transition-state theory on rev-vdW-DF2//r2SCAN+rVV10 predicts that the reaction AsH3(g) + CH3* → AsH2* + CH4(g) (exchange with a surface group; the molecule's H atom bonds to the surface group's C atom, and the rest of the molecule stays on the surface) at a surface In atom on otherwise clean InAs(110) (a neighbouring As bears H, 1.57 nm² cell) (remark: not checked against measurements) has a log10 r (r in s⁻¹ per free site), from the gas phase at 1 Torr and 400 °C of -1.4, a log10 r (r in s⁻¹ per free site), from the gas phase at 1 Torr and 550 °C of -0.8, a log10 r (r in s⁻¹ per free site), from the gas phase at 1 Torr and 700 °C of -0.3, a log10(k/s⁻¹) from the adsorbed state at 400 °C of 5.2, a log10(k/s⁻¹) from the adsorbed state at 550 °C of 6.3 and a log10(k/s⁻¹) from the adsorbed state at 700 °C of 7.1.
transition-state theory on rev-vdW-DF2//r2SCAN+rVV10 gives the etch step (*N)2(*NH)Si(NH2) + HF(g) → (*N)(*NH)SiF(NH2) + *NH (HF breaking the Si-N back bond (to *N), with a neighbouring group of the surface as the proton's relay) on amorphous Si3N4 with 4.3 NH2 and 4.3 NH per nm² (at the Si that starts bonded to N at 1.71, N at 1.71, N at 1.81 and N at 1.85 Å, whose 1.85 Å bond breaks, 1.16 nm² cell) (remark: r2SCAN+rVV10 missed its lab check on barriers; a higher saddle may lie on the way; its edge-sharing tetrahedra may be unusually reactive; one patch of a glass that a learned potential made; one site of one small amorphous model; the saddle covers only a later part of the step; the surface is metastable, as it has a lower form) a log₁₀ of the barrier-crossing rate (s⁻¹ per free site) from the gas phase at 250 °C and 1 Torr of 1.3, a log₁₀ of the barrier-crossing rate (s⁻¹ per free site) from the gas phase at 600 °C and 1 Torr of 1.4, a decimal logarithm of the rate constant for barrier crossing from an intermediate, k in s⁻¹, 25 °C of -2.6, a decimal logarithm of the rate constant for barrier crossing from an intermediate, k in s⁻¹, 250 °C of 4.1 and a decimal logarithm of the rate constant for barrier crossing from an intermediate, k in s⁻¹, 600 °C of 7.7.
transition-state theory on RPBE//r2SCAN+rVV10 gives the reaction C2H2(g) → C2H2* (addition to dangling bonds; one C atom bonds to the bare site) at a bare C atom on otherwise H-covered C(001)-2×1 (diamond) (C-H at a neighbouring site, 1.01 nm² periodic surface cell) (remark: r2SCAN+rVV10 missed its lab check on barriers) a log10 r (r in s⁻¹ per free site), from the gas phase at 1 Torr and 700 °C of 0.8, a log10 r (r in s⁻¹ per free site), from the gas phase at 1 Torr and 900 °C of 1.4 and a log10 r (r in s⁻¹ per free site), from the gas phase at 1 Torr and 1100 °C of 1.7.
transition-state theory on HSE06-D3(BJ)//r2SCAN+rVV10 gives the ligand transfer F* + SOCl2 → Cl* + SOFCl, which hands Cl to a top In atom (originally bonded to 6 F) on (01-12) facet of InF₃ (surface unit cell of 1.17 nm²) (remark: r2SCAN+rVV10 missed its lab check on barriers; the barrier may be largely the molecule's release from another site) a log10 r (r in s⁻¹ per free site) from the gas phase at 1 Torr, 150 °C of -0.5, a log10 r (r in s⁻¹ per free site) from the gas phase at 1 Torr, 250 °C of -0.2, a log10 r (r in s⁻¹ per free site) from the gas phase at 1 Torr, 350 °C of 0.1, a log10(k/s⁻¹) from the adsorbed state at 150 °C of 5.5, a log10(k/s⁻¹) from the adsorbed state at 250 °C of 7.0 and a log10(k/s⁻¹) from the adsorbed state at 350 °C of 8.0.
transition-state theory on r2SCAN+rVV10 gives the reaction O-H* + ReF6 → O-ReF5* + HF (first ligand exchange) on α-cristobalite SiO2(101) with 4.9 single silanols per nm² (1.63 nm² cell) (remark: this method missed its lab check on barriers) a log10 r (r in s⁻¹ per free site), from the gas phase at 1 Torr and 100 °C of -2.5, a log10 r (r in s⁻¹ per free site), from the gas phase at 1 Torr and 200 °C of -2.1, a log10 r (r in s⁻¹ per free site), from the gas phase at 1 Torr and 300 °C of -1.7, a log10 r (r in s⁻¹ per free site), from the gas phase at 1 Torr and 400 °C of -1.5, a log10(k/s⁻¹) from the adsorbed state at 100 °C of 4.1 and a log10(k/s⁻¹) from the adsorbed state at 200 °C of 5.5.
transition-state theory on HSE06-D3(BJ)//r2SCAN+rVV10 predicts that the reaction SiH4(g) → SiH3* + H* (dissociative adsorption; SiH3 goes to the Ga atom and H to the Sb atom) at two bonded surface atoms (bare Ga and bare Sb) on clean (110)-oriented GaSb surface (surface cell area 1.58 nm²) (remark: r2SCAN+rVV10 missed its lab check on barriers) has a log10 r (r in s⁻¹ per free site), from the gas phase at 1 Torr and 400 °C of -2.0, a log10 r (r in s⁻¹ per free site), from the gas phase at 1 Torr and 550 °C of -0.9, a log10 r (r in s⁻¹ per free site), from the gas phase at 1 Torr and 700 °C of -0.1, a log10(k/s⁻¹) from the adsorbed state at 400 °C of 3.9, a log10(k/s⁻¹) from the adsorbed state at 550 °C of 5.4 and a log10(k/s⁻¹) from the adsorbed state at 700 °C of 6.5.
transition-state theory on r2SCAN+rVV10 predicts that the etch step (*Ge)(*Si)(*SiH)GeF + HF(g) → (*Ge)(*SiH)GeF2 + *SiH (HF breaking the Ge-Si back bond) on Si₀.₅Ge₀.₅(100)-(2×1):H (one H per dimer atom) (reacting Ge (pre-reaction bonds Ge–F 1.77, Ge–Si 2.40/2.46, Ge–Ge 2.44 Å), 2.40 Å bond broken, 1.22 nm² slab cell) (remark: this method missed its lab check on barriers; one random arrangement of the alloy) has a log₁₀ of the barrier-crossing rate (s⁻¹ per free site) from the gas phase at 25 °C and 1 Torr of -17.1, a log₁₀ of the barrier-crossing rate (s⁻¹ per free site) from the gas phase at 250 °C and 1 Torr of -8.5, a log₁₀ of the barrier-crossing rate (s⁻¹ per free site) from the gas phase at 600 °C and 1 Torr of -3.8, a log10(k/s⁻¹) for barrier crossing from the adsorbed state at 25 °C of -16.4, a log10(k/s⁻¹) for barrier crossing from the adsorbed state at 250 °C of -4.1 and a log10(k/s⁻¹) for barrier crossing from the adsorbed state at 600 °C of 2.6.
transition-state theory on rev-vdW-DF2//r2SCAN+rVV10 gives the etch step CF3I(g) → CF3 (on 1 Ga) + I (on 1 Ga), where the CF3 is held only through its F, with no bond from its C to the surface (CF3I breaking its C-I bond) on (10-10) face of GaN with no preadsorbed species (0.99 nm² supercell) (remark: not checked against measurements) a log₁₀ of the barrier-crossing rate (s⁻¹ per free site) from the gas phase at 250 °C and 1 Torr of -3.2, a log₁₀ of the barrier-crossing rate (s⁻¹ per free site) from the gas phase at 600 °C and 1 Torr of -0.7, a log10(k/s⁻¹) for barrier crossing from the adsorbed state at 25 °C of -11.2, a log10(k/s⁻¹) for barrier crossing from the adsorbed state at 250 °C of -0.5 and a log10(k/s⁻¹) for barrier crossing from the adsorbed state at 600 °C of 5.2.
transition-state theory on HSE06-D3(BJ)//r2SCAN+rVV10 gives the etch step (*O)Si(OH)3 + H2O(g) → *OH + Si(OH)4(g) (H2O breaking the last Si-O back bond, with a neighbouring group of the surface as the proton's relay; once the site has reacted with 2 H2O) on a-Si₂N₂O (1.7 NH₂ nm⁻², 3.4 OH nm⁻², 3.4 NH nm⁻²) (Si center with Si-O distances of 1.62, 1.62, 1.63 and 1.63 Å before reaction, 1.62 Å bond cleaved, 1.18 nm² simulation cell) (remark: r2SCAN+rVV10 missed its lab check on barriers; its edge-sharing tetrahedra may be unusually reactive; one patch of a glass that a learned potential made; one site of one small amorphous model; the products lie above the transition state; the surface is metastable, as it has a lower form) a log₁₀ of the barrier-crossing rate (s⁻¹ per free site) from the gas phase at 25 °C and 1 Torr of -14.1, a log₁₀ of the barrier-crossing rate (s⁻¹ per free site) from the gas phase at 250 °C and 1 Torr of -7.1, a log₁₀ of the barrier-crossing rate (s⁻¹ per free site) from the gas phase at 600 °C and 1 Torr of -3.3, a log10(k/s⁻¹) for barrier crossing from the adsorbed state at 25 °C of -10.8, a log10(k/s⁻¹) for barrier crossing from the adsorbed state at 250 °C of -0.8 and a log10(k/s⁻¹) for barrier crossing from the adsorbed state at 600 °C of 4.4.
transition-state theory on HSE06-D3(BJ)//r2SCAN+rVV10 with a CCSD(T) cluster correction predicts that the etch step (*Si)2SiF2 + Cl2(g) → (*Si)SiClF2 + *SiCl (Cl2 breaking the Si-Si back bond; once the site has reacted with 1 F2) on F/Si(100)-(2×1) with F-Si-Si-F dimers (1.18 nm² supercell) (remark: r2SCAN+rVV10 missed its lab check on barriers; a lower path may exist; for an etchant aimed at that atom, though a free one may go elsewhere) has a log₁₀ of the barrier-crossing rate (s⁻¹ per free site) from the gas phase at 25 °C and 1 Torr of -14.3, a log₁₀ of the barrier-crossing rate (s⁻¹ per free site) from the gas phase at 250 °C and 1 Torr of -7.1, a log₁₀ of the barrier-crossing rate (s⁻¹ per free site) from the gas phase at 600 °C and 1 Torr of -3.1, a log10(k/s⁻¹) for barrier crossing from the adsorbed state at 25 °C of -7.7 and a log10(k/s⁻¹) for barrier crossing from the adsorbed state at 250 °C of 0.7.
transition-state theory on RPBE//r2SCAN+rVV10 predicts that the etch step PF3(g) → F (on 1 Ni) + PF2 (on 1 O), which forms POF2, where the POF2 is held as an anion (PF3 breaking its P-F bond) on bare NiO(100) (1.38 nm² cell) (remark: not checked against measurements; no Hubbard U) has a log10 r (r in s⁻¹ per free site) from the gas phase at 1 Torr, 25 °C of -13.8, a log10 r (r in s⁻¹ per free site) from the gas phase at 1 Torr, 250 °C of -7.3 and a log10 r (r in s⁻¹ per free site) from the gas phase at 1 Torr, 600 °C of -3.6.
transition-state theory on r2SCAN+rVV10 gives the reaction Sb(CH3)3(g) → Sb(CH3)2* + CH3* (dissociative adsorption; Sb(CH3)2 goes to the Sb atom and CH3 to the Al atom) at two bonded surface atoms (bare Al and bare Sb) on clean (110)-oriented AlSb surface (surface cell area 1.61 nm²) (remark: this method missed its lab check on barriers; a higher saddle may lie on the way) a log10 r (r in s⁻¹ per free site), from the gas phase at 1 Torr and 400 °C of -2.8, a log10 r (r in s⁻¹ per free site), from the gas phase at 1 Torr and 550 °C of -2.0, a log10 r (r in s⁻¹ per free site), from the gas phase at 1 Torr and 700 °C of -1.4, a log10(k/s⁻¹) from the adsorbed state at 400 °C of 1.2, a log10(k/s⁻¹) from the adsorbed state at 550 °C of 3.5 and a log10(k/s⁻¹) from the adsorbed state at 700 °C of 5.1.
transition-state theory on rev-vdW-DF2//r2SCAN+rVV10 predicts that the ligand transfer F* + HCl → Cl* + HF, which hands Cl to a top Sc atom (originally bonded to 6 F) on sixfold-coordinated site on ScF₃(100) (surface unit cell of 1.62 nm²) (remark: r2SCAN+rVV10 missed its lab check on barriers; a barrierless path may exist; a higher saddle may lie on the way; a lower path may exist; the products lie above the transition state) has a log10 r (r in s⁻¹ per free site) from the gas phase at 1 Torr, 150 °C of 4.0, a log10 r (r in s⁻¹ per free site) from the gas phase at 1 Torr, 250 °C of 3.6 and a log10 r (r in s⁻¹ per free site) from the gas phase at 1 Torr, 350 °C of 3.3.
transition-state theory on HSE06-D3(BJ)//r2SCAN+rVV10 predicts that the etch step CCl4(g) → CCl3 (near the surface, with no covalent bond to it) + Cl (on 1 Ti), with the surface's Ti-O and Ti-O parted, where the CCl3 is held as a cation (CCl4 breaking its C-Cl bond) on clean anatase TiO₂(001) (surface unit cell of 1.28 nm²) (remark: not checked against measurements; the saddle may be that of another motion; the surface is metastable, as it has a lower form) has a log10 r (r in s⁻¹ per free site) from the gas phase at 1 Torr, 25 °C of -2.0, a log10 r (r in s⁻¹ per free site) from the gas phase at 1 Torr, 250 °C of -0.2, a log10 r (r in s⁻¹ per free site) from the gas phase at 1 Torr, 600 °C of 0.9, a log10(k/s⁻¹) from the adsorbed state at 25 °C of -1.6, a log10(k/s⁻¹) from the adsorbed state at 250 °C of 4.7 and a log10(k/s⁻¹) from the adsorbed state at 600 °C of 8.0.
transition-state theory on rev-vdW-DF2//r2SCAN+rVV10 predicts that the reaction O-H* + AlMe3 → O-AlMe2* + CH4 (first ligand exchange) on Ge(100)-(2×1), with one OH and one H on each dimer, and every OH on the same side of the row (1.28 nm² cell) (remark: r2SCAN+rVV10 missed its lab check on barriers) has a log10 r (r in s⁻¹ per free site), from the gas phase at 1 Torr and 300 °C of 4.5, a log10 r (r in s⁻¹ per free site), from the gas phase at 1 Torr and 400 °C of 3.8, a log10(k/s⁻¹) from the adsorbed state at 100 °C of 3.7, a log10(k/s⁻¹) from the adsorbed state at 200 °C of 5.7, a log10(k/s⁻¹) from the adsorbed state at 300 °C of 7.0 and a log10(k/s⁻¹) from the adsorbed state at 400 °C of 7.9.
transition-state theory on HSE06-D3(BJ)//r2SCAN+rVV10 gives the ligand transfer O* + GeF4 → O-GeF3* + F*, which hands F to a top Mo atom (originally bonded to 6 O) on bare α-MoO3(010) (1.29 nm² cell) (remark: not checked against measurements; the slab may be too thin) a log10 r (r in s⁻¹ per free site) from the gas phase at 1 Torr, 150 °C of -7.8, a log10 r (r in s⁻¹ per free site) from the gas phase at 1 Torr, 250 °C of -6.1, a log10 r (r in s⁻¹ per free site) from the gas phase at 1 Torr, 350 °C of -5.0, a log10(k/s⁻¹) from the adsorbed state at 150 °C of 0.5, a log10(k/s⁻¹) from the adsorbed state at 250 °C of 2.6 and a log10(k/s⁻¹) from the adsorbed state at 350 °C of 4.0.
transition-state theory on ωB97M-V//r2SCAN+rVV10 gives the ligand transfer F* + SiHCl(CH3)2 → Cl* + SiHF(CH3)2, which hands Cl to a top Pb atom (originally bonded to 7 F) on PbF₂(111) in the β phase (surface unit cell of 1.35 nm²) (remark: r2SCAN+rVV10 missed its lab check on barriers) a log10 r (r in s⁻¹ per free site) from the gas phase at 1 Torr, 150 °C of -0.6, a log10 r (r in s⁻¹ per free site) from the gas phase at 1 Torr, 250 °C of -0.4, a log10 r (r in s⁻¹ per free site) from the gas phase at 1 Torr, 350 °C of -0.3, a log10(k/s⁻¹) from the adsorbed state at 150 °C of 6.0, a log10(k/s⁻¹) from the adsorbed state at 250 °C of 7.0 and a log10(k/s⁻¹) from the adsorbed state at 350 °C of 7.8.
transition-state theory on RPBE//r2SCAN+rVV10 predicts that the reaction PH3(g) + CH3* → PH2* + CH4(g) (exchange with a surface group; the molecule's H atom bonds to the surface group's C atom, and the rest of the molecule stays on the surface) at a surface Ga atom at the trench's edge on otherwise clean GaAs(001)-β2(2×4) (a neighbouring As bears H, 2.55 nm² cell) (remark: not checked against measurements) has a log10 r (r in s⁻¹ per free site), from the gas phase at 1 Torr and 400 °C of -7.5, a log10 r (r in s⁻¹ per free site), from the gas phase at 1 Torr and 550 °C of -5.7 and a log10 r (r in s⁻¹ per free site), from the gas phase at 1 Torr and 700 °C of -4.5.
transition-state theory on HSE06-D3(BJ)//r2SCAN+rVV10 gives the ligand transfer F* + SiCl3(CH3) → Cl* + SiFCl2(CH3), which hands Cl to a top Hf atom (originally bonded to 6 F) on (100) facet of HfF₄ (surface unit cell of 1.52 nm²) (remark: r2SCAN+rVV10 missed its lab check on barriers) a log10 r (r in s⁻¹ per free site) from the gas phase at 1 Torr, 150 °C of -2.6, a log10 r (r in s⁻¹ per free site) from the gas phase at 1 Torr, 250 °C of -2.2, a log10 r (r in s⁻¹ per free site) from the gas phase at 1 Torr, 350 °C of -1.8, a log10(k/s⁻¹) from the adsorbed state at 150 °C of 1.7, a log10(k/s⁻¹) from the adsorbed state at 250 °C of 3.6 and a log10(k/s⁻¹) from the adsorbed state at 350 °C of 4.9.
transition-state theory on RPBE//r2SCAN+rVV10 predicts that the etch step CF4(g) → CF3 (on 3 Ta) + F (on 3 Ta) (CF4 breaking its C-F bond) on Ta-terminated θ-TaN(0001) slab, bare (surface unit cell of 0.89 nm²) (remark: not checked against measurements; a structure isn't fully relaxed; its electronic state is in doubt; the surface is metastable, as it has a lower form) has a log10 r (r in s⁻¹ per free site) from the gas phase at 1 Torr, 25 °C of -22.1, a log10 r (r in s⁻¹ per free site) from the gas phase at 1 Torr, 250 °C of -11.2 and a log10 r (r in s⁻¹ per free site) from the gas phase at 1 Torr, 600 °C of -5.2.
transition-state theory on rev-vdW-DF2//r2SCAN+rVV10 predicts that the reaction SiH2Cl2(g) → SiHCl2* + H* (dissociative adsorption) at the two atoms of one dimer (bare Si and bare Si) on 3C-SiC(001)-2×1 with H on all other surface sites (surface cell area 1.52 nm²) (remark: r2SCAN+rVV10 missed its lab check on barriers; a barrierless path may exist) has a log10 r (r in s⁻¹ per free site), from the gas phase at 1 Torr and 1100 °C of 2.0, a log10 r (r in s⁻¹ per free site), from the gas phase at 1 Torr and 1350 °C of 2.0, a log10 r (r in s⁻¹ per free site), from the gas phase at 1 Torr and 1600 °C of 2.0, a log10(k/s⁻¹) from the adsorbed state at 1100 °C of 11.5 and a log10(k/s⁻¹) from the adsorbed state at 1350 °C of 11.6.
transition-state theory on RPBE//r2SCAN+rVV10 gives the etch step CH3Cl(g) → CH3 (on 3 Ni) + Cl (on 3 Ni) (CH3Cl breaking its C-Cl bond) on bare Ni(111) surface (surface unit cell of 0.83 nm²) (remark: not checked against measurements) a log10 r (r in s⁻¹ per free site) from the gas phase at 1 Torr, 25 °C of -10.4, a log10 r (r in s⁻¹ per free site) from the gas phase at 1 Torr, 250 °C of -4.6 and a log10 r (r in s⁻¹ per free site) from the gas phase at 1 Torr, 600 °C of -1.2.
transition-state theory on RPBE//r2SCAN+rVV10 predicts that the etch step SOCl2(g) → 2 Cl (each on 1 W) + SO (on 1 O) (SOCl2 breaking its S-Cl bond) on clean m-WO₃(001) (surface unit cell of 1.08 nm²) (remark: not checked against measurements) has a log10 r (r in s⁻¹ per free site) from the gas phase at 1 Torr, 25 °C of -22.8, a log10 r (r in s⁻¹ per free site) from the gas phase at 1 Torr, 250 °C of -13.0 and a log10 r (r in s⁻¹ per free site) from the gas phase at 1 Torr, 600 °C of -7.6.
transition-state theory on rev-vdW-DF2//r2SCAN+rVV10 predicts that the reaction O-SiHCl2* + H2O → O-SiHCl(OH)* + HCl (co-reactant's ligand exchange; following O-H* + SiHCl3 → O-SiHCl2* + HCl; the grafted Si is bonded to one O of the surface) on amorphous InGaZnO4 with 6.9 OH per nm² (1.16 nm² cell) (remark: r2SCAN+rVV10 missed its lab check on barriers; a higher saddle may lie on the way; a lower path may exist; one patch of a glass that a learned potential made) has a log10 r (r in s⁻¹ per free site), from the gas phase at 1 Torr and 100 °C of -6.0, a log10 r (r in s⁻¹ per free site), from the gas phase at 1 Torr and 200 °C of -4.5, a log10 r (r in s⁻¹ per free site), from the gas phase at 1 Torr and 300 °C of -3.6, a log10 r (r in s⁻¹ per free site), from the gas phase at 1 Torr and 400 °C of -2.9, a log10(k/s⁻¹) from the adsorbed state at 100 °C of -3.8 and a log10(k/s⁻¹) from the adsorbed state at 200 °C of -0.5.